First-principles data

Hf on Zr's site next to N on O's site in monoclinic ZrO2 in P21/c was studied in r²SCAN (remark: Hf_Zr–N_O(+5) may not be converged), where its binding energy (positive if they attract) (Hf_Zr(0) + N_O(+5) → Hf_Zr–N_O(+5)) equals 0.09 eV.
A pair made of a substitutional Sc impurity at the Al site and a substitutional C impurity at the N site in wurtzite AlN was studied in PBE0, where its binding energy (positive if they attract) (C_N(+3) + Sc_Al(0) → C_N–Sc_Al(+3)) equals 0.84 eV, its binding energy (positive if they attract) (C_N(0) + Sc_Al(0) → C_N–Sc_Al(0)) equals 0.43 eV and its binding energy (positive if they attract) (C_N(-1) + Sc_Al(0) → C_N–Sc_Al(-1)) equals -0.07 eV.
A pair made of a substitutional Y impurity at the Hf site and a substitutional N impurity at the O site in zircon-type HfSiO4 was studied in r²SCAN, where its binding energy (positive if they attract) (N_O(+1) + Y_Hf(-1) → N_O–Y_Hf(0)) equals 0.49 eV, its binding energy (positive if they attract) (N_O(0) + Y_Hf(-1) → N_O–Y_Hf(-1)) equals -0.18 eV and its binding energy (positive if they attract) (N_O(-1) + Y_Hf(-1) → N_O–Y_Hf(-2)) equals -0.68 eV.
Within r²SCAN, a pair made of an O self-interstitial and a substitutional F impurity at the O site in corundum (Al2O3) (remark: F_O–O_i(-1) has rearranged away from the named sites) is found to have a binding energy (positive if they attract) (F_O(+1) + O_i(-2) → F_O–O_i(-1)) of 3.73 eV.
A pair made of a substitutional N impurity at the O site and a substitutional Li impurity at the Ga site in beta-Ga2O3 was studied in PBE0, where its binding energy (positive if they attract) (Li_Ga(+1) + N_O(+2) → Li_Ga–N_O(+3)) equals 4.22 eV, its binding energy (positive if they attract) (Li_Ga(0) + N_O(+2) → Li_Ga–N_O(+2)) equals 3.42 eV, its binding energy (positive if they attract) (Li_Ga(0) + N_O(+1) → Li_Ga–N_O(+1)) equals 2.63 eV, its binding energy (positive if they attract) (Li_Ga(-1) + N_O(+1) → Li_Ga–N_O(0)) equals 1.70 eV, its binding energy (positive if they attract) (Li_Ga(-2) + N_O(0) → Li_Ga–N_O(-2)) equals -0.26 eV and its binding energy (positive if they attract) (Li_Ga(-2) + N_O(-1) → Li_Ga–N_O(-3)) equals -1.57 eV.
Within HSE06, a pair made of Cu at an interstitial site and a substitutional Zn atom in diamond cubic Si is found to have a binding energy (positive if they attract) (Fermi level at the valence band's top) of 0.75 eV, a binding energy (positive if they attract) (Fermi level at mid-gap) of 1.22 eV, a binding energy (positive if they attract) (Fermi level at the conduction band's bottom) of 1.17 eV and a binding energy (positive if they attract) (between neutral defects) of 1.73 eV.
Within r²SCAN, a vacancy of Hf next to a vacancy of O in monoclinic HfO2 in P21/c (remark: the host may rearrange around v_Hf–v_O(0); the host may rearrange around v_Hf(-2)) is found to have a binding energy (positive if they attract) (v_Hf(-2) + v_O(+2) → v_Hf–v_O(0)) of 2.59 eV.
Within PBE0, a pair made of a Si-on-N antisite and a substitutional P impurity at the Si site in beta-Si3N4 in P63/m (remark: P_Si–Si_N(+2) can rearrange into a lower defect; the host may rearrange around P_Si–Si_N(+2); P_Si–Si_N can rearrange into a lower defect) is found to have a binding energy (positive if they attract) (P_Si(+1) + Si_N(+1) → P_Si–Si_N(+2)) of 0.38 eV.
A pair made of a Sn vacancy and a substitutional Sb impurity at the Sn site in rutile SnO2 was studied in r²SCAN (remark: Sb_Sn–v_Sn(+1) can rearrange into a lower defect; the host may rearrange around Sb_Sn–v_Sn(+1); Sb_Sn–v_Sn can rearrange into a lower defect; v_Sn(0) can rearrange into a lower defect; the host may rearrange around v_Sn(0); v_Sn can rearrange into a lower defect), where its binding energy (positive if they attract) (Sb_Sn(+1) + v_Sn(0) → Sb_Sn–v_Sn(+1)) equals 0.68 eV.
Within HSE06, a pair made of a substitutional Re impurity at the W site and a substitutional N impurity at the Se site in 2H-WSe2 (remark: the donor level of Re_W is probably too deep) is found to have a binding energy (positive if they attract) (N_Se(-1) + Re_W(+1) → N_Se–Re_W(0)) of 0.33 eV.
A pair made of a Si vacancy and a substitutional B impurity at the C site in 4H-SiC was studied in r²SCAN (remark: B_C–v_Si can rearrange into a lower defect; v_Si can rearrange into a lower defect), where its binding energy (positive if they attract) (B_C(-1) + v_Si(-2) → B_C–v_Si(-3)) equals -0.02 eV.
Within r²SCAN, a pair made of an O self-interstitial and a substitutional Al impurity at the La site in A-La2O3 (remark: the host may rearrange around Al_La–O_i(+2); the host may rearrange around O_i(+2)) is found to have a binding energy (positive if they attract) (Al_La(0) + O_i(+2) → Al_La–O_i(+2)) of 0.60 eV.
A pair made of a substitutional Ti impurity at the In site and a substitutional Sn impurity at the In site in bixbyite In2O3 in Ia-3 was studied in HSE06, where its binding energy (positive if they attract) (Fermi level at the host's own trapped hole's level) equals -0.34 eV, its binding energy (positive if they attract) (Fermi level at mid-gap) equals -0.34 eV, its binding energy (positive if they attract) (Fermi level at the conduction band's bottom) equals -0.34 eV and its binding energy (positive if they attract) (between neutral defects) equals -0.34 eV.
A pair made of a substitutional S impurity at the N site and a substitutional As impurity at the N site in wurtzite GaN in P63mc was studied in HSE06, where its binding energy (positive if they attract) (As_N(+1) + S_N(+1) → As_N–S_N(+2)) equals -0.26 eV and its binding energy (positive if they attract) (As_N(0) + S_N(+1) → As_N–S_N(+1)) equals -0.03 eV.
A pair made of a substitutional In impurity at the Cd site and a substitutional Cl impurity at the Te site in zinc blende CdTe was studied in r²SCAN, where its binding energy (positive if they attract) (Cl_Te(+1) + In_Cd(+1) → Cl_Te–In_Cd(+2)) equals -0.47 eV.
Within r²SCAN, a pair made of a substitutional Sn impurity at the Si site and a substitutional Ge impurity at the Si site in quartz (SiO2) in P3221 (remark: the host may rearrange around Ge_Si–Sn_Si(-2); a lower state of Ge_Si–Sn_Si(-2) may be missing) is found to have a binding energy (positive if they attract) (Ge_Si(-1) + Sn_Si(-1) → Ge_Si–Sn_Si(-2)) of 0.80 eV.
N on O's site next to N on O's site in Si2N2O in Cmc21 was studied in PBE0, where its binding energy (positive if they attract) (N_O(+1) + N_O(+1) → N_O–N_O(+2)) equals 2.14 eV, its binding energy (positive if they attract) (N_O(0) + N_O(+1) → N_O–N_O(+1)) equals 2.19 eV, its binding energy (positive if they attract) (N_O(0) + N_O(0) → N_O–N_O(0)) equals 0.67 eV and its binding energy (positive if they attract) (N_O(-1) + N_O(-1) → N_O–N_O(-2)) equals -0.52 eV.
A pair made of a Zn self-interstitial and a substitutional Mg impurity at the Zn site in B4 ZnO was studied in HSE06 (remark: Mg_Zn–Zn_i(+2) has rearranged away from the named sites), where its binding energy (positive if they attract) (Fermi level at the valence band's top) equals 0.19 eV, its binding energy (positive if they attract) (Fermi level at mid-gap) equals 0.19 eV, its binding energy (positive if they attract) (Fermi level at the conduction band's bottom) equals 0.19 eV and its binding energy (positive if they attract) (between neutral defects) equals 0.19 eV.
Within r²SCAN, a pair made of H at an interstitial site and a substitutional W impurity at the In site in InGaZnO4 in P2/m (an ordered alloy) (remark: W_In–H_i(+4) may not be converged; W_In(+3) may not be converged) is found to have a binding energy (positive if they attract) (W_In(+3) + H_i(+1) → W_In–H_i(+4)) of -0.67 eV.
Within r²SCAN, a pair made of a substitutional Sr impurity at the Hf site and a substitutional Mg impurity at the Hf site in ordered Hf0.5Zr0.5O2 in Pc (an ordered alloy) is found to have a binding energy (positive if they attract) (Mg_Hf(-2) + Sr_Hf(-2) → Mg_Hf–Sr_Hf(-4)) of -0.44 eV.
Within HSE06, a pair made of a substitutional Te impurity at the As site and a substitutional Si impurity at the Al site in B3 AlAs is found to have a binding energy (positive if they attract) (Fermi level at the valence band's top) of -0.57 eV, a binding energy (positive if they attract) (Fermi level at mid-gap) of -0.57 eV, a binding energy (positive if they attract) (Fermi level at the conduction band's bottom) of 1.02 eV and a binding energy (positive if they attract) (between neutral defects) of 1.02 eV.
A pair made of a substitutional N impurity at the O site and a substitutional Al impurity at the Ti site in anatase TiO2 in I41/amd was studied in r²SCAN (remark: Al_Ti–N_O(+6) may not be converged; the host may rearrange around N_O(+7); N_O(+7) may not be converged), where its binding energy (positive if they attract) (Al_Ti(-1) + N_O(+7) → Al_Ti–N_O(+6)) equals 1.83 eV.
A pair made of a substitutional W impurity at the Mo site and a substitutional C impurity at the S site in molybdenite (MoS2) in P63/mmc was studied in r²SCAN, where its binding energy (positive if they attract) (C_S(0) + W_Mo(0) → C_S–W_Mo(0)) equals 0.03 eV and its binding energy (positive if they attract) (C_S(-1) + W_Mo(0) → C_S–W_Mo(-1)) equals 0.02 eV.
Within HSE06, a pair made of a substitutional Ti impurity at the Mg site and a substitutional Ga impurity at the Mg site in rock salt MgO is found to have a binding energy (positive if they attract) (Fermi level at the valence band's top) of -0.87 eV, a binding energy (positive if they attract) (Fermi level at mid-gap) of -0.41 eV, a binding energy (positive if they attract) (Fermi level at the conduction band's bottom) of 0.23 eV and a binding energy (positive if they attract) (between neutral defects) of 0.33 eV.
P on Si's site next to Sb on Si's site in zinc-blende SiGe in F-43m (an ordered alloy) was studied in HSE06 (remark: P_Si(+1) can rearrange into a lower defect), where its binding energy (positive if they attract) (P_Si(+1) + Sb_Si(+1) → P_Si–Sb_Si(+2)) equals -0.28 eV and its binding energy (positive if they attract) (P_Si(+1) + Sb_Si(+1) + e⁻ → P_Si–Sb_Si(+1)) equals -0.13 eV.
Al on Si's site next to P on Si's site in ZrSiO4 in I41/amd was studied in PBE0, where its binding energy (positive if they attract) (Al_Si(0) + P_Si(+1) → Al_Si–P_Si(+1)) equals 0.05 eV, its binding energy (positive if they attract) (Al_Si(-1) + P_Si(+1) → Al_Si–P_Si(0)) equals 0.26 eV and its binding energy (positive if they attract) (Al_Si(-1) + P_Si(-1) → Al_Si–P_Si(-2)) equals -0.17 eV.
A pair made of a B vacancy and a substitutional Mg impurity at the B site in h-BN in P63/mmc was studied in HSE06 (remark: Mg_B–v_B(0) can rearrange into a lower defect; Mg_B–v_B(0) has rearranged away from the named sites; Mg_B–v_B can rearrange into a lower defect; v_B can rearrange into a lower defect), where its binding energy (positive if they attract) (between neutral defects) equals 3.37 eV.